Compound, Symmetry, Case, Method, Remark, Result
gas-phase reaction CH3C(O)OH + Si(OCH3)(OSiH3)3 → Si(OH)(OSiH3)3 + CH3OC(CH3)O, -, second reactant: a molecular model of a methoxy group; surface modeled: silica, ωB97M-V//ωB97X-D3(BJ), -, Eckart tunneling factor at the highest transition state (100 °C) 1.3; Eckart tunneling factor at the highest transition state (200 °C) 1.2; Eckart tunneling factor at the highest transition state (300 °C) 1.1; Eckart tunneling factor at the highest transition state (400 °C) 1.1
MeSO3H adsorbed on amorphous Al2O3 with 7.2 OH per nm², -, "molecular adsorption, coverage 0.90 nm⁻²", r2SCAN+rVV10, "one small patch, and a learned potential made the glass; the surface is metastable, as it has a lower form; at best metastable, as a reacted form is lower in r2SCAN+rVV10", "shortest bond from adsorbate O to surface Al 1.93 Å; shortest hydrogen bond (O-H···O, from the adsorbate's H to the acceptor) 1.38 Å; largest change in O-H bond length on adsorption 0.117 Å; largest change in S-O bond length on adsorption -0.075 Å; largest change in S-C bond length on adsorption -0.013 Å"
anatase-type TiO2 doped with 2 Ti-site V and 2 O-site N per 8 formula units, -, "energetically preferred among sampled configurations, mechanically free, P21 structure, axes a ≤ b of the anatase parent cell", LDA, not checked against measurements, lattice constant a 3.759 Å; lattice constant b 3.759 Å; lattice constant c 9.270 Å; volume per formula unit 32.74 Å³; largest deviation of a cell angle from 90° 0.3 degrees
c-Si, -, "Mo_Si center, ground-state configuration in each charge state", HSE06, -, change in formation energy at a hydrostatic volume change of -1.5% (charge 0) 56 meV; change in formation energy at a hydrostatic volume change of +1.5% (charge 0) -56 meV; change in formation energy at -2% biaxial strain in the (001) plane in the most favourable orientation (charge 0) 70 meV; change in formation energy at +2% biaxial strain in the (001) plane in the most favourable orientation (charge 0) -110 meV; change in formation energy at -1% strain under uniaxial stress along [110] in the most favourable orientation (charge 0) 18 meV; change in formation energy at +1% strain under uniaxial stress along [110] in the most favourable orientation (charge 0) -25 meV
"substrate-free HfO2 film 6 cation layers thick, cut parallel to the (001) plane of the monoclinic P21/c crystal", -, "2×1 cell, bare, doped with 1 Al for Hf and 1 interstitial H per 53 Å² cell, dopants in the second cation layer", r2SCAN on r2SCAN+rVV10 geometries, the same calculation in r2SCAN+rVV10 missed its lab check, segregation energy from the film's middle (negative if favorable) -0.295 eV per Al
isolated slab with 7 metal-atom layers built from bulk antipolar Pbca ZrO2 in the (011) orientation, -, "indices in the a, b, c = 10.1, 5.3, 5.1 Å setting, adsorbate-free", r2SCAN+rVV10, not checked against measurements, "spacing between cation layers 1 and 2 (counted from the surface, mean of both faces) 1.645 Å; spacing between cation layers 2 and 3 (counted from the surface, mean of both faces) 1.879 Å; spacing between cation layers 3 and 4 (counted from the surface, mean of both faces) 1.827 Å"
a-InGaZnO4 (cooling rate 270 K/ps), -, "Zn atom (bonded to 5 O at 1.99 to 2.21 Å), defect-free quenched configuration #2", LAK on r2SCAN geometries, such values missed their lab check; a learned potential made the glass, quadrupole coupling C_Q of ⁶⁷Zn -19.1 MHz
gas-phase reaction Cu(iPr-amd)2 + H2O → Cu(OH)(iPr-amd) + HiPr-amd, -, "iPr-amd: N,N'-diisopropylacetamidinato", ωB97M-V, -, magnitude of the transition state's imaginary frequency 364 cm-1; O-H distance in the transition state (breaking bond) 1.123 Å; Cu-N distance in the transition state (breaking bond) 2.945 Å; N-H distance in the transition state (forming bond) 1.390 Å; Cu-O distance in the transition state (forming bond) 2.036 Å
α-quartz SiO2, P3221, "interstitial Pt, charge +1, spin 1/2, about C2 symmetry, nucleus: Pt with 2 O at 2.05 Å, part of the defect and with the most spin", DD-PBE0 on HSE06 geometries, -, net spin on the atom (in its Voronoi cell) 0.814 electrons
amorphous In-Ga-Zn-O (In:Ga:Zn = 2:1:2), -, "O atom (bonded to 2 In and 1 Zn; 2.98 Å from the defect) at interstitial H (charge -1; as a hydroxyl; nearest metals Zn at 2.3 Å, Ga at 2.5 Å, Ga at 2.5 Å, Zn at 2.6 Å and Zn at 2.8 Å)", LAK on r2SCAN geometries, "such values missed their lab check; a learned potential made the glass; metals trap two of the electrons, and in HSE06 such forms are almost never as stable as charge +1", quadrupole coupling C_Q of ¹⁷O 3.68 MHz
Mo, Im-3m, "step running along [0-11] that results from misorientation towards (100) on the (211) surface, non-reconstructed (411) vicinal slab, 1 ML step height, 4.5 Å terrace width", PBEsol, -, "lowering of the step energy by relaxation (per period) 57 meV; number of missing neighbours per period (within 3.25 Å, beyond the terraces') 0.67; step period 4.42 Å; step height 1.28 Å"
m-HfO2, -, "Co_i center, M_tot = 1 μ_B at q = 0, M_tot = 0 μ_B at q = -1", r2SCAN + one-dimensional multiphonon theory with HSE06 coupling, "such values missed their lab check badly, and real capture can be far faster", direct multiphonon capture cross-section at 300 K (electron capture at charge 0) 7e-16 cm²
gaseous B(SiH3)3, -, name: tris(silyl)borane, binary-encounter-Bethe (BEB) theory on Hartree-Fock orbitals with an ωB97M-V threshold, not checked against measurements, peak total electron-impact ionization cross section 15.4 Å²; electron energy at the peak of the ionization cross section 60 eV
diamond-cubic Ge, Fd-3m, Co on Ge's site, r2SCAN, -, Bader charge of the Co atom (defect charge 0) 0.01 e; Bader charge of the Co atom (defect charge -1) 0.05 e
"4H-SiC:As (P63mc, [As] = 3.0×10²¹ cm⁻³, 6.25% of Si sites)", -, "periodic array of neutral dopants, site beside 4 C (quasi-cubic), at the undoped r2SCAN lattice, site symmetry 3m", r2SCAN, "not checked against measurements; another form is close in energy, and other methods may prefer it", lattice strain along c if the cell were freed 0.256 %; lattice strain perpendicular to c if the cell were freed 0.356 %; linear lattice strain per dopant density 1.07 Å³; calculated change in the band gap from the dopants' lattice strain alone 0.006 eV
•Si≡C_3 centre near the polar-face 4H-SiC/SiO2 interface, -, "0.8 Å into the 4H-SiC from interface 1, the Si face, (0001), of 4H-SiC against SiO2, total charge 0, reaction: Si• + HF → Si-F + H", r2SCAN, "one path at one site in one model; the released atom ends up bonded, not free; more than one step, with one saddle converged; only H's modes are counted; not checked against measurements", zero-point correction to the forward barrier (with hydrogen) -0.198 eV; zero-point correction to the forward barrier (with deuterium) -0.140 eV; zero-point correction to the reverse barrier (with hydrogen) -0.134 eV; zero-point correction to the reverse barrier (with deuterium) -0.095 eV; zero-point correction to the reaction energy (with hydrogen) -0.064 eV; zero-point correction to the reaction energy (with deuterium) -0.045 eV